## VTeSe₄ (P1̄, #2)
r2SCAN+rVV10 results
EFG V_zz (V): 1.56 ×10²¹ V/m²
η_Q(V): 0.85
absolute value of eQV_zz/h at the vanadium nucleus: 1.96 MHz
highest-frequency V NQR line: 0.388 MHz
EFG V_zz (Te): 48.1 ×10²¹ V/m²
η_Q(Te): 0.47

## W2Pd3Pt4 (C2/m)
r2SCAN results
atomic volume: 15.0 Å3/atom